Calculated properties

(111) Au3 Cr1 surface (#221), 9.3 Å thick layer
functional: DFT-PBEsol
spin polarisation near the Fermi level: 36.77 %
largest spin moment on one atom: 3.756 μB